Simulation summary

The reaction Ru(PhEt)(Et-chd) → Ru(PhEt)* + Et-chd* (Ru(PhEt)(Et-chd) = (1-ethyl-1,4-cyclohexadiene)(ethylbenzene)ruthenium) at a full inhibitor layer of ethanol (bound by EtOH → C2H5O* + ½ H2; 5.7 per nm²) on clean Ru(0001) surface (1.57 nm² cell, gas at 10 Pa) was studied in transition-state theory on optB88-vdW//r2SCAN+rVV10 (remark: not checked against measurements; from a constrained structure, not a true saddle; the inhibitors move aside, over an unknown barrier; with estimated vibrations), where its base-10 logarithm of the unimolecular rate constant from the adsorbed state in s⁻¹ at 250 °C equals -34.9. Within transition-state theory on rev-vdW-DF2//r2SCAN+rVV10, the reaction Hf(NMe2)4 → Hf(NMe2)3* + NMe2* (Hf(NMe2)4 = tetrakis(dimethylamido)hafnium) at a full inhibitor layer of butanethiol (bound by BuSH → C4H9S* + ½ H2; 6.1 per nm²), less one molecule per cell, on clean Cu(111) surface (1.48 nm² cell, gas at 10 Pa) (remark: not checked against measurements; a surface atom is drawn up, over an unknown barrier; from a constrained structure, not a true saddle; its electronic state is in doubt; with estimated vibrations) is found to have a base-10 logarithm of the unimolecular rate constant from the adsorbed state in s⁻¹ at 250 °C of -31.0. The reaction C4H12NSi* + H2O → C4H13NOSi + H* at a full inhibitor layer of bis(dimethylamino)dimethylsilane (bound by SiMe2(NMe2)2 + H* → SiC4H12N* + C2H7N; 2.3 per nm²) on hydroxylated m-ZrO2(-111) with 4.5 bridging OH/nm² (1.33 nm² cell, gas at 10 Pa) was studied in transition-state theory on ωB97M-V//r2SCAN+rVV10 (remark: r2SCAN+rVV10 missed its lab check on layers' densities and losses; a higher saddle may lie on the way; with estimated vibrations), where its base-10 logarithm of the unimolecular rate constant from the adsorbed state in s⁻¹ at 250 °C equals -2.0. Within transition-state theory on rev-vdW-DF2//r2SCAN+rVV10, the reaction [C6H6N]* + Ru(tmm)(CO)3 → [C6H6N]Ru(tmm)(CO)2* + CO (Ru(tmm)(CO)3 = tricarbonyl(trimethylenemethane)ruthenium) at a full inhibitor layer of aniline (bound by aniline → C6H6N* + H*; 4.5 per nm²) on clean C54-TiSi2(001) surface (1.57 nm² cell, gas at 10 Pa) (remark: not checked against measurements; from a constrained structure, not a true saddle; the slab has a lower form; with estimated vibrations) is found to have a base-10 logarithm of the unimolecular rate constant from the adsorbed state in s⁻¹ at 250 °C of -51.0. Within transition-state theory on optB88-vdW//r2SCAN+rVV10, the reaction [C2H6N]* + Ru(EtCp)2 → EtCp* + [C2H6N]Ru(EtCp) (Ru(EtCp)2 = bis(ethylcyclopentadienyl)ruthenium) at a full inhibitor layer of bis(dimethylamino)dimethylsilane (bound by SiMe2(NMe2)2 → SiC4H12N* + C2H6N*; 1.1 per nm²), less one molecule per cell, on clean TiN(100) (1.78 nm² cell, gas at 10 Pa) (remark: not checked against measurements; from a constrained structure, not a true saddle; with estimated vibrations) is found to have a base-10 logarithm of the unimolecular rate constant from the adsorbed state in s⁻¹ at 250 °C of -11.8. Within transition-state theory on HSE06-D3(BJ)//r2SCAN+rVV10, the reaction O-H* + Ru(tmm)(CO)3 → O-Ru(CO)3(tmm·H)* (Ru(tmm)(CO)3 = tricarbonyl(trimethylenemethane)ruthenium) at a full inhibitor layer of acetic acid (bound by AcOH + OH* → C2H3O2* + H2O; 6.7 per nm²), less one molecule per cell, on a-HfO2 slab with 6.7 surface OH per nm² (1.19 nm² cell, gas at 10 Pa) (remark: not checked against measurements; a surface atom is drawn up, over an unknown barrier; an unconfirmed saddle; one patch of a glass that a learned potential made; with estimated vibrations) is found to have a base-10 logarithm of the unimolecular rate constant from the adsorbed state in s⁻¹ at 250 °C of -4.7. The reaction [C2H3O2]* + HfCl4 → Cl* + [C2H3O2]HfCl3 at a full inhibitor layer of acetic acid (bound by AcOH + OH* → C2H3O2* + H2O; 3.4 per nm²) on a-SiO2 slab with 4.1 surface OH per nm² (1.45 nm² cell, gas at 10 Pa) was studied in transition-state theory on HSE06-D3(BJ)//r2SCAN+rVV10 (remark: not checked against measurements; an unconfirmed saddle; one patch of a glass that a learned potential made; the slab has a lower form; with estimated vibrations), where its base-10 logarithm of the unimolecular rate constant from the adsorbed state in s⁻¹ at 250 °C equals -0.1. Within transition-state theory on HSE06-D3(BJ)//r2SCAN+rVV10, the reaction O-[C3H9Si]* + MoO2Cl2 → O-MoO2Cl* + [C3H9Si]Cl at a full inhibitor layer of chlorotrimethylsilane (bound by SiMe3Cl + H* → SiC3H9* + HCl; 2.7 per nm²), less one molecule per cell, on a-Al2O3 slab with 7.2 surface OH per nm² (1.11 nm² cell, gas at 10 Pa) (remark: not checked against measurements; one patch of a glass that a learned potential made; the slab has a lower form; with estimated vibrations) is found to have a base-10 logarithm of the unimolecular rate constant from the adsorbed state in s⁻¹ at 400 °C of 1.7. Within transition-state theory on HSE06-D3(BJ)//r2SCAN+rVV10, the reaction [C2H3O2]* + Hf(OtBu)4 → OtBu* + [C2H3O2]Hf(OtBu)3 (Hf(OtBu)4 = tetrakis(tert-butoxo)hafnium) at a full inhibitor layer of acetic acid (bound by AcOH + NH2* → C2H3O2* + NH3; 4.3 per nm²), less one molecule per cell, on amorphous Si3N4, surface groups: 4.3 NH2/nm² + 4.3 NH/nm² (1.16 nm² cell, gas at 10 Pa) (remark: not checked against measurements; an unconfirmed saddle; crowded by its periodic images; its edge-sharing tetrahedra may be unusually reactive; one patch of a glass that a learned potential made; the slab has a lower form; with estimated vibrations) is found to have a base-10 logarithm of the unimolecular rate constant from the adsorbed state in s⁻¹ at 250 °C of -20.4. The reaction Hf(NMe2)4 → Hf(NMe2)3* + NMe2* (Hf(NMe2)4 = tetrakis(dimethylamido)hafnium) at a full inhibitor layer of bis(dimethylamino)dimethylsilane (bound by SiMe2(NMe2)2 + H* → SiC4H12N* + C2H7N; 1.4 per nm²) on model native oxide of Cu: Cu2O(100), bridging OH coverage 5.6 per nm² (1.43 nm² cell, gas at 10 Pa) was studied in transition-state theory on HSE06-D3(BJ)//r2SCAN+rVV10 (remark: not checked against measurements; from a constrained structure, not a true saddle; with estimated vibrations), where its base-10 logarithm of the unimolecular rate constant from the adsorbed state in s⁻¹ at 250 °C equals -20.8. The reaction [C4H7O]* + HfCl4 → Cl* + [C4H7O]HfCl3* at a full inhibitor layer of butanal (bound by butanal → C4H7O* + ½ H2; 5.9 per nm²) on clean Mo(110) surface (1.54 nm² cell, gas at 10 Pa) was studied in transition-state theory on optB88-vdW//r2SCAN+rVV10 (remark: not checked against measurements; a higher saddle may lie on the way; an unconfirmed saddle; with estimated vibrations), where its base-10 logarithm of the unimolecular rate constant from the adsorbed state in s⁻¹ at 250 °C equals -4.0. The reaction [C2H3O2]* + HfCl4 → Cl* + [C2H3O2]HfCl3* at a full inhibitor layer of acetic acid (bound by AcOH + OH* → C2H3O2* + H2O; 5.7 per nm²), less one molecule per cell, on model of the native oxide film on cobalt, wurtzite CoO(0001) with bridging OH at a surface density of 5.7 nm⁻² (1.40 nm² cell, gas at 10 Pa) was studied in transition-state theory on optB88-vdW//r2SCAN+rVV10 (remark: not checked against measurements; from a constrained structure, not a true saddle; the constraint may raise the top; this method nearly closes the oxide's gap; with estimated vibrations), where its base-10 logarithm of the unimolecular rate constant from the adsorbed state in s⁻¹ at 250 °C equals -5.9. The reaction Si-H* + Si2H6 → Si-SiH2(SiH3)* + H2 on H-terminated Si(110) (one H per top-layer Si atom) (1.25 nm² cell, gas at 10 Pa) was studied in transition-state theory on optB88-vdW//r2SCAN+rVV10 (remark: r2SCAN+rVV10 missed its lab check on sticking probabilities; with estimated vibrations), where its base-10 logarithm of the unimolecular rate constant from the adsorbed state in s⁻¹ at 250 °C equals -12.2. Within transition-state theory on rev-vdW-DF2//r2SCAN+rVV10, the reaction O-H* + Ru(tmm)(CO)3 → O-Ru(CO)3(tmm·H)* (Ru(tmm)(CO)3 = tricarbonyl(trimethylenemethane)ruthenium) at a full inhibitor layer of acetic acid (bound by AcOH + OH* → C2H3O2* + H2O; 3.8 per nm²), less one molecule per cell, on Ru(0001) surface covered by disordered RuO2 with 3.8 OH/nm² (Ru native-oxide model) (1.57 nm² cell, gas at 10 Pa) (remark: not checked against measurements; its electronic state is in doubt; one patch of a glass that a learned potential made; other bonds change too; the reference layer relaxed to a lower form; with estimated vibrations) is found to have a base-10 logarithm of the unimolecular rate constant from the adsorbed state in s⁻¹ at 250 °C of 1.4. The reaction Hf(NEtMe)4 → Hf(NEtMe)3* + NEtMe* (Hf(NEtMe)4 = tetrakis(ethylmethylamido)hafnium) at a full inhibitor layer of pyridine (bound by pyridine → C5H4N* + ½ H2; 4.7 per nm²) on bare W(110) (1.48 nm² cell, gas at 10 Pa) was studied in transition-state theory on rev-vdW-DF2//r2SCAN+rVV10 (remark: not checked against measurements; from a constrained structure, not a true saddle; the inhibitors move aside, over an unknown barrier; with estimated vibrations), where its base-10 logarithm of the unimolecular rate constant from the adsorbed state in s⁻¹ at 250 °C equals -42.9. Within transition-state theory on optB88-vdW//r2SCAN+rVV10, the reaction O-H* + RuO4 → O* and (RuO4·H)* on amorphous WO3 slab with a surface OH density of 4.1 per nm², modeling the native oxide on tungsten (1.46 nm² cell, gas at 10 Pa) (remark: r2SCAN+rVV10 missed its lab check on sticking probabilities; one patch of a glass that a learned potential made; with estimated vibrations) is found to have a base-10 logarithm of the unimolecular rate constant from the adsorbed state in s⁻¹ at 250 °C of -0.3.